{"compound": "chd (1,3-cyclohexadiene) adsorbed on Rh(111)", "system": "1.57 nm² cell, chd: 1,3-cyclohexadiene", "method": "rev-vdW-DF2", "Φ(θ = 2.5 nm⁻²) [eV]": 3.77, "mean atoms-in-molecules (Bader) net charge per adsorbate at 2.5 per square nanometre [e]": -0.23}
{"compound": "NMe3 adsorbed on amorphous HfO2 with 6.7 OH per nm²", "system": "intact molecule, surface coverage 0.84 nm^-2", "method": "r2SCAN+rVV10", "remark": "not checked against measurements; one small patch, and a learned potential made the glass", "Ead (negative values indicate attraction to the surface) [eV]": -1.22}
{"compound": "layered hexagonal (held flat) Ga0.75Sc0.25N with La on 16.7% of the cation sites", "system": "stress-free, one quasi-random Ga28Sc12La8N48 cell", "method": "r2SCAN+rVV10", "average volume per cation [Å3]": 26.41, "axial ratio c/a": 1.353}
{"compound": "an adlayer of NO on Si-terminated C54-TiSi2(111)", "system": "1.36 nm² cell", "method": "optB88-vdW//rev-vdW-DF2", "remark": "not checked against measurements", "ΔE_ads per adsorbate (mean, 0.7 nm^-2, negative = exothermic) [eV]": -2.69, "ΔE_ads per adsorbate (mean, 2.9 nm^-2, negative = exothermic) [eV]": -2.67, "ΔE_ads per adsorbate (mean, 4.4 nm^-2, negative = exothermic) [eV]": -2.62}
{"compound": "amorphous 1:1:2 indium-gallium-zinc oxide", "system": "O atom (neighbours Zn at 2.00 Å (which has 4 O), In at 2.17 Å (5 O), In at 2.27 Å (5 O), In at 2.28 Å (5 O); 2.82 Å from the defect) at an O vacancy (charge +2; the missing O was bonded to 1 In, 1 Ga and 2 Zn; nearest metals Zn at 1.8 Å, In at 2.3 Å, Zn at 2.5 Å, Zn at 3.0 Å and Ga at 3.1 Å), broadened by 1 eV, energy scale aligned to the experimental peak of ZnO", "method": "r2SCAN with a full core hole", "remark": "not checked against measurements; a learned potential made the glass; includes a lasting rearrangement of the glass", "peak absorption cross section at the oxygen K edge (1st peak out of 2) [Mb]": 0.93, "O K-edge XAS intensity at the top of peak 2 of 2 (as a cross section) [Mb]": 0.74}
{"compound": "gaseous SnMe3(dmae)", "system": "name: (2-dimethylaminoethoxo)trimethyltin", "method": "r2SCAN-D4//ωB97X-D3(BJ)", "remark": "not checked against measurements; the ion is at best metastable", "vertical detachment energy of the anion [eV]": 1.42}
{"compound": "the aqueous cleavage of the Si-N bond of Si(CH3)(NH2)2-NHSiH3 (a cluster model of SiCN) by HF2⁻", "system": "3 further explicit waters, etchant at 1 mol/L, associative path", "method": "ωB97M-V/SMD//B3LYP-D4", "remark": "this method missed its lab check", "electronic energy ΔE of the prereaction complex referenced to the free reactants [kJ/mol]": -54.1, "electronic energy of TS1 (Si–F bond formation) relative to the isolated reactants [kJ/mol]": -48.7, "electronic energy of adduct IM1 with respect to the separated reactants [kJ/mol]": -103.7, "TS2 electronic energy (2 × H transfer, vs. free reactants) [kJ/mol]": -20.3, "electronic energy of the second reaction intermediate (adduct) measured from the reactants at infinite separation [kJ/mol]": -25.3, "electronic energy of the third transition state (hydrogen transfer) with respect to the separated reactants [kJ/mol]": -21.0}
{"compound": "Nb_Ga substitutional defect at the 180° DW on (10-10) in wz-GaN", "system": "IDB* zigzag inversion boundary, net charge +2 on the defect, defect density on the wall 1 per 99 Å², wall moving as a whole flat front", "method": "r2SCAN+rVV10", "remark": "not checked against measurements; uncorrected for its images' field, which can attract the wall", "ΔE‡ of the domain-wall step through the defect, easier direction [eV]": 2.725, "harder-direction activation barrier for a domain-wall step across the defect [eV]": 2.919, "overall energy barrier for the domain wall to pass the defect, easier direction [eV]": 3.642, "largest overall uphill energy for the domain wall to get past the defect, harder of the two directions [eV]": 3.703}
{"compound": "MFM capacitor at V = 0 (film: Pca21 Hf0.5Zr0.5O2 (001), both electrodes: W (110))", "system": "thickness 8 cation layers, ordered alloy, bcc-W strained to the film's in-plane lattice, single domain, abrupt interfaces, cubic fluorite as the polarization reference, top interface enriched by 1/6 O per outermost cation, polarization pointing up", "method": "r2SCAN+rVV10", "remark": "not checked against measurements", "Pz(film center)/Pz(bulk) [%]": 106}
{"compound": "h-BN-like GaN with 16.7% Sc substitution on the cation sublattice, layers constrained to be planar", "system": "-3% biaxial strain relative to the wurtzite phase's (0001) plane, one Ga40Sc8N48 SQS cell", "method": "LDA", "remark": "the same calculation in HSE06 missed its lab check", "calculated bandgap (counting any defect levels) [eV]": 1.70}
{"compound": "Ru adatom on free-standing h-BN monolayer with one 90°-rotated bond (Stone-Wales defect)", "system": "at the saddle point for penetration through the sheet", "method": "r2SCAN+rVV10", "remark": "the atom heals the defect", "deformation energy of the sheet [eV]": 6.70}
{"compound": "reaction Co(Me-amd)* + H* → Co* + HMe-amd* on Co(0001)", "system": "HMe-amd: N,N'-dimethylacetamidine, Me-amd: N,N'-dimethylacetamidinate", "method": "RPBE//rev-vdW-DF2", "remark": "this method puts whole depositions too far uphill", "reaction energy at infinite separation of the adsorbed species [eV]": 0.56}
{"compound": "a shorted capacitor of tetragonal (P4mm) PbTiO3 (001) between Pd(001) electrodes", "system": "17 cation planes thick, ending in PbO, fcc Pd strained to fit the film, abrupt single-domain model", "method": "RPBE on r2SCAN+rVV10 geometries", "remark": "not checked against measurements", "normal component of the electric field within the film (negative if directed against the polarisation) [MV/cm]": -2.2}
{"compound": "beta-silicon nitride", "system": "Y-for-Si substitution, total spin moment of 2 μB in the +1 charge state and 1 μB in the 0 charge state", "method": "DD-r2SCAN", "remark": "it has rearranged away from the named sites; such values missed their lab check", "luminescence band width at 0 K for capture of an electron by the defect with charge +1 [eV]": 0.66}
{"compound": "pristine ruthenium (0001) substrate", "system": "adsorbed product of the step NMe2* → NMe* + CH3* (earlier: NMe2 is adsorbed alone), coverage 0.99 × 10¹⁴ cm⁻²", "method": "r2SCAN on r2SCAN+rVV10 geometries", "remark": "the product may have lower forms", "work function (WF) of the surface with the adsorbed species [eV]": 4.29}
{"compound": "formation of CH4 and SiF(OH)3 from Si(OH)3(CH3) and HF in aqueous solution", "system": "purely implicit solvation in pure water, undissociated molecules at 1 M", "method": "LC-ωPBE-D3(BJ)/SMD//B3LYP-D4", "remark": "checked against only a few measurements; the continuum hydrates HF too weakly", "G(products) − G(reactants) at 25 °C [kJ/mol]": -127.5}